Q: What does r2SCAN give for an O atom (bonded to 3 In; 2.41 Å from the defect) at an O vacancy (charge +2; the missing O was bonded to 4 In; nearest metals In at 2.1 Å, In at 2.2 Å, In at 2.3 Å, In at 2.7 Å and In at 3.5 Å) in amorphous In2O3 (remark: such values missed their lab check; a learned potential made the glass; the structure isn't a minimum in HSE06; includes a lasting rearrangement of the glass)?
A: The quadrupole coupling C_Q of ¹⁷O is 5.03 MHz and the field-gradient asymmetry η is 0.76.

Q: What does detailed balance with unit sticking on RPBE//rev-vdW-DF2 give for CH2NH adsorbed on Rh(111) (remark: the same calculation in rev-vdW-DF2 missed its lab check on binding energies)?
A: The log10 of the desorption rate constant in s⁻¹ (200 °C) is 9.8, the log10 of the desorption rate constant in s⁻¹ (300 °C) is 11.2 and the log10 of the desorption rate constant in s⁻¹ (400 °C) is 12.1.

Task: estimate the r²SCAN with HSE06 band edges result for Re on Al's site in wurtzite AlN [P63mc] (remark: a charge may not be stable).
Answer: highest stable charge 4 e

Q: What does r²SCAN ΔSCF on r²SCAN+rVV10 geometries give for a C atom (bonded to H, 2 C and Hf; one of 8 alike) of intact adsorbed Hf(MeCp)2Me(OMe) on hydroxylated monoclinic HfO$_{2}$($\bar{1}$11) surface (2.3 terminal OH/nm², 2.3 bridging OH/nm²) (0.76 nm⁻² coverage) (remark: not checked against measurements)?
A: The core-level C 1s binding-energy shift (relative to C bonded to H, 2 C and Hf in gaseous Hf(MeCp)2Me(OMe), 1.41, 1.42 and 2.53 Å from its heavy neighbours) is -0.25 eV, the initial-state part of the C 1s shift (relative to C bonded to H, 2 C and Hf in gaseous Hf(MeCp)2Me(OMe), 1.41, 1.42 and 2.53 Å from its heavy neighbours) is 0.57 eV and the final-state (screening) part of the C 1s shift (relative to C bonded to H, 2 C and Hf in gaseous Hf(MeCp)2Me(OMe), 1.41, 1.42 and 2.53 Å from its heavy neighbours) is -0.82 eV.

Task: estimate the rev-vdW-DF2//r²SCAN+rVV10 result for hydroxylated rutile SnO2(110), with 4.7 terminal OH and 4.7 bridging OH per nm², after replacing 0.8 OH per nm² by Cl (1.29 nm² cell) (remark: sensitive to the slab's thickness).
Answer: shift of the vacuum level from the unmodified surface (against the potential deep in the slab) 0.18 eV

Task: estimate the TASK on r²SCAN geometries result for Ge (Fd-3m) with Si on 1.56% of the Ge sites (6.8×10²⁰ cm⁻³) (periodic array of neutral dopants, at the undoped r2SCAN lattice, no spin-orbit coupling, conduction band edge taken at L) (remark: not checked against measurements).
Answer: dopant scattering potential for electrons (rms matrix element times cell volume, between states 0.96 Å⁻¹ apart and 0.02 eV from the band edge) 23 eV Å³

Q: What does PBEsol ΔSCF on r²SCAN geometries give for an Al atom (bonded to 1 O at 1.87 Å and 8 Ti at 2.76 to 3.04 Å; in the electrode's outer plane) in a stack of Ti$_{3}$AlC(001)/m-HfO$_{2}$(001)/Ti$_{3}$AlC(001) MIM structure (remark: atoms' shifts narrowly missed their lab check; one small model of the interface; the stack's own moments are left out; the frozen core made Al's shifts 12% off in test molecules)?
A: The core-level Al 2p binding-energy shift (relative to the mean line inside the electrode) is 0.45 eV, the initial-state part of the Al 2p shift (relative to the mean line inside the electrode) is 0.40 eV and the final-state (screening) part of the Al 2p shift (relative to the mean line inside the electrode) is 0.05 eV.

Q: What does r²SCAN+rVV10 give for OH-covered am-SiO$_{2}$ in a rearranged geometry, with 1.4 × 10¹⁴ OH/cm² replaced by Cl (lateral cell area of 1.45 nm²) (remark: from a provisional projection; one patch of a glass that a learned potential made)?
A: The mean Cl-Si ICOHP (added Cl bonded to 1 Si) is -8.35 eV and the mean Cl-Si bond order ICOBI (added Cl bonded to 1 Si) is 0.92.

Q: What does r2SCAN give for O substituting for C at the 90° C-core basal Shockley partial in carborundum (SiC) [P6$_{3}$mc, no. 186] (4H polytype, Burgers vector 1/3⟨1-100⟩, line along ⟨11-20⟩, glide plane (0001), core structure: glide set, with the double-period reconstruction, one defect per 12.3 Å of line) (remark: this method missed its lab check in Si)?
A: The binding energy to the dislocation (positive if they attract, Fermi level at mid-gap, charge 0 at the core and +2 in the bulk) is 3.18 eV and the binding energy to the dislocation (positive if they attract, charge 0) is 4.25 eV.

Q: What does rev-vdW-DF2 give for Ru(10$\bar{1}$1) with one Ru atom 0.3 Å below the surface replaced by Al (remark: this method missed its lab check on pure metals)?
A: The substitution energy (Al taken from solid Al, Ru returned to solid Ru) is -1.57 eV and the segregation energy (from the like site 4.4 Å deep, negative if this site is favored) is -0.95 eV.

Task: estimate the ωB97M-V/SMD//B3LYP-D4 result for aq. HO$_{2}$⁻ oxidation of Si(SiH$_{3}$)$_{2}$(OH)-GeH$_{3}$ (Si-Ge bond, cluster model for SiGe) (3 additional explicit water molecules, 1 M etchant, stepwise oxidation) (remark: this method missed its lab check).
Answer: electronic energy of the reactant complex relative to the separated reactants -41.8 kJ/mol, electronic energy of the first transition state relative to the separated reactants (Si-O forms) -46.2 kJ/mol, electronic energy of the intermediate relative to the separated reactants (adduct) -69.6 kJ/mol, electronic energy of the second transition state relative to the separated reactants (Ge-O forms, Si-Ge breaks, O-O breaks and H transfer) -46.2 kJ/mol and electronic energy of the product complex relative to the separated reactants -509.4 kJ/mol

Task: estimate the LC-ωPBE-D3(BJ)/SMD//B3LYP-D4 result for the aqueous cleavage of the Si-N bond of Si(NH2)F2-NH2 (a cluster model of silicon nitride) by H3PO4 (3 further explicit waters, etchant at 1 mol/L, an alternative to the lowest path found, associative path) (remark: this method missed its lab check; ωB97M-V's Si-N barriers are far below those from measured etch rates).
Answer: Gibbs energy barrier at 25 °C (largest rise from the reactants or any minimum reached first) 61.3 kJ/mol

Q: What does optB88-vdW//r²SCAN+rVV10 give for H2 adsorbed on a full inhibitor layer of acetylacetone (enol) (bound by Hacac → C5H7O2* + ½ H2; 2.7 per nm²) on bare tungsten(110) (lateral cell area: 1.48 nm²) (remark: r2SCAN+rVV10 missed its lab check on layers' densities and losses)?
A: The molecular adsorption energy (negative if bound) is -0.07 eV.

Q: What does HSE06 give for Mo$_\text{i}$ in cubic dysprosium(III) oxide?
A: The distance from the Mo atom to its nearest neighbour, O (charge +6) is 1.91 Å, the distance from the Mo atom to its nearest neighbour, O (charge +5) is 1.88 Å, the distance from the Mo atom to its nearest neighbour, O (charge +4) is 2.00 Å, the distance from the Mo atom to its nearest neighbour, O (charge +3) is 2.12 Å, the distance from the Mo atom to its nearest neighbour, O (charge +2) is 2.17 Å and the distance from the Mo atom to its nearest neighbour, O (charge +1) is 2.24 Å.

Task: estimate the r²SCAN+rVV10 result for monoclinic (P21/c) Hf0.5Zr0.5O2 with Al on 6.25% of the cation sites and compensating vacancies on 1.56% of the O sites (clamped to the polar phase's (111) plane at +3% biaxial strain, in its own lowest orientation, one quasi-random Hf15Zr15Al2O63 cell).
Answer: effective coordination number of Al 4.8, mean bond length of Al 1.905 Å, effective coordination number of Hf 6.6, mean bond length of Hf 2.123 Å, effective coordination number of Zr 6.6 and mean bond length of Zr 2.134 Å

Q: What does RPBE-D3(0) on r²SCAN+rVV10 geometries give for one CO molecule on free-standing monolayer h-BN with a ten-atom hole (two fused rings) whose 8 rim atoms each carry one H (the relaxed defect's two sides differ, and one is called the upper) (remark: r2SCAN+rVV10 missed its lab check on the few such cases measured; partly strain, at r2SCAN+rVV10's lattice constant)?
A: The barrier to pass through the sheet from its physisorption well on the upper side is 0.11 eV.

Task: estimate the r²SCAN on r²SCAN+rVV10 geometries result for a surface Si atom (bonded to 4 Ni, and to B of the adsorbate; 0.1 Å above the adsorbate-free surface's top heavy atom) beside reacted BCl3 (split into BCl2 (on Ni and Si) and Cl (on Si)) on clean (010)-oriented NiSi surface (Pnma convention, b shorter than a and c) (0.89 nm⁻² coverage) (remark: the thin slab distorts; the surface is metastable, as it has a lower form; other products may be lower).
Answer: Bader charge of Si (ground state) 0.56 e and Bader charge of Si (with the core hole, counting its charge) -0.37 e

Q: What does r2SCAN give for aluminum at the coincidence interface of iridium (111) with silicon-terminated 3C-SiC(111) (interfacial solute density of one atom per 0.77 nm², 4:3 surface cells in coincidence at 30°, SiC side strained by 1.9% and 1.9%) (remark: not checked against measurements; an idealized interface, with no sites tried inside the SiC)?
A: The segregation energy from a substitutional site in bulk Ir (negative if bound) (most stable site) is -0.30 eV.

Q: What does PBEsol give for Ru substituting for Al at the Σ3 (111)[1-10] symmetric tilt grain boundary in CsCl-type RhAl (one solute atom per 0.61 nm²) (remark: not checked against measurements)?
A: The segregation energy from a substitutional site in bulk RhAl (negative if bound) (most stable site) is -0.40 eV.

Q: What does transition-state theory on HSE06-D3(BJ)//r²SCAN+rVV10 give for HfCl4 adsorbed on a full inhibitor layer of butanethiol (bound by BuSH + OH* → C4H9S* + H2O; 4.1 per nm²) on amorphous MoO$_{3}$ with 4.1 OH/nm² (model of the native oxide on Mo) (1.46 nm² supercell, gas pressure 10 Pa) (remark: not checked against measurements; one patch of a glass that a learned potential made; with estimated vibrations)?
A: The log10 of the equilibrium fractional coverage by the intact molecule, ignoring reactions (250 °C) is -9.6.

Q: What does optB88-vdW//r²SCAN+rVV10 give for an inhibitor layer of acetylacetone (enol) (bound by Hacac → C5H7O2* + ½ H2) on bare TiN(100) (1.78 nm² cell) (remark: r2SCAN+rVV10 missed its lab check on layers' densities and losses; its electronic state is in doubt)?
A: The reaction energy per added molecule (from 0 to 0.6 per nm²) is -2.12 eV, the reaction energy per added molecule (from 0.6 to 1.1 per nm²) is -2.32 eV, the reaction energy per added molecule (from 1.1 to 1.7 per nm²) is -2.43 eV, the reaction energy per added molecule (from 1.7 to 2.2 per nm²) is -2.41 eV, the reaction energy per added molecule (from 2.2 to 2.8 per nm²) is -2.37 eV and the reaction energy per added molecule (from 2.8 to 3.4 per nm²) is -1.87 eV.

Q: What does PBEsol on rescaled RPBE geometries give for Cl bound to a monovacancy in nickel (Ni) [Fm$\bar{3}$m, no. 225] (FM order, equilibrium vacancy population, HCl/H$_{2}$ mixture at 1 bar per gas, ignoring compound formation) (remark: not checked against measurements)?
A: The log10 of the solubility in Cl atoms per host atom (100 °C) is -43.8, the log10 of the solubility in Cl atoms per host atom (400 °C) is -25.7 and the log10 of the solubility in Cl atoms per host atom (800 °C) is -17.2.

Q: What does r²SCAN+rVV10 give for one Re atom on free-standing monolayer 1H-MoS2 with two neighbouring empty S columns (where it lands) (remark: this method missed its lab check)?
A: The distance from the sheet's mid-plane is 1.31 Å.

Task: estimate the r2SCAN result for Ta on Ti's site in Pb2ZrTiO6 [R3m] (remark: this charge state isn't settled).
Answer: distance from the Ta atom to its nearest neighbour, O (charge 0) 1.93 Å and displacement of the Ta atom from the lattice site (charge 0) 0.04 Å

Q: What does a collision-limit estimate on ωB97M(2)//PBE0-D3(BJ) give for the gas-phase reaction TeH(hmds) → TeH + hmds (hmds: bis(trimethylsilyl)amido) (remark: not checked against measurements; spin-orbit coupling is treated only roughly)?
A: The log10 of an upper bound on the high-pressure rate constant in s⁻¹ (200 °C) is -7.6, the log10 of an upper bound on the high-pressure rate constant in s⁻¹ (300 °C) is -3.0 and the log10 of an upper bound on the high-pressure rate constant in s⁻¹ (400 °C) is 0.1.

Task: estimate the B3LYP-D4/C-PCM result for the second transition state in the aqueous cleavage of the Si-N bond of Si(NH2)3-N(SiH3)2 (a cluster model of silicon nitride) by HF2⁻ with NH4⁺ (3 further explicit waters, etchant at 1 mol/L, its parts already together, associative path; at this point: 2 H transfers).
Answer: Si-N distance (bond to the leaving group) 1.750 Å and magnitude of the imaginary frequency 354 cm-1

Q: What does optB88-vdW//rev-vdW-DF2 give for the reaction Mo((CH3)3CN)2* + O* → Mo(CH3C(CH2)(CH3)N)((CH3)3CN)* + OH* on Mo(321) (remark: this method puts whole depositions too far uphill)?
A: The reaction energy (each species adsorbed separately) is -0.18 eV.

Task: estimate the B2GP-PLYP-D3(BJ)//ωB97X-D3(BJ) result for the gas-phase dissociative ionization e⁻ + RhMe(CO)3 → Rh(CO)3 + CH3⁺ + 2 e⁻ (remark: not checked against measurements).
Answer: thermochemical threshold energy at 0 K 12.17 eV

Q: What does r2SCAN give for V$_\text{Al}$ in Al$_{3}$Ru$_{2}$ [I4/mmm, no. 139] (multiplicity 2, point symmetry D_4h)?
A: The relaxation volume (125-site supercell) is -3.0 Å³.

Task: estimate the HSE06+rVV10 on r²SCAN+rVV10 geometries result for Al single atom on free-standing 1L 1H-MoS$_{2}$ with an opposite-face S divacancy at minimum separation, at 4% biaxial tensile strain (remark: the same calculation in r2SCAN+rVV10 missed its lab check).
Answer: binding energy (at its deepest site, against the free atom, positive if bound) 4.19 eV, energy relative to the free atom (at the transition state for passing through) -3.14 eV, energy relative to an adatom on the pristine sheet (at its deepest site) -1.81 eV and energy relative to an adatom on the pristine sheet (at the transition state for passing through) -0.77 eV

Task: estimate the RPBE//r²SCAN+rVV10 result for the reaction AsH3(g) → AsH2* + H* (dissociative adsorption) at the two atoms of one dimer (bare Si and bare Si) on clean Si(001)-2×1 with a single Sb atom at the nearest non-bonded equivalent surface site (2.36 nm² slab cell) (remark: r2SCAN+rVV10 missed its lab check on barriers).
Answer: activation barrier (from the adsorbed state) 0.50 eV, transition-state energy (relative to the separated reactants) 0.14 eV and reverse barrier 2.05 eV

Task: estimate the r2SCAN result for an O atom (bonded to 4 Ga at 1.89 to 2.07 Å) in low-density a-InGaZnO$_{4}$ model with ρ = 5.53 g·cm⁻³ (quenched, defect-free, sample ID 7) (remark: such values missed their lab check; a learned potential made the glass).
Answer: quadrupole coupling C_Q of ¹⁷O -2.24 MHz and field-gradient asymmetry η 0.72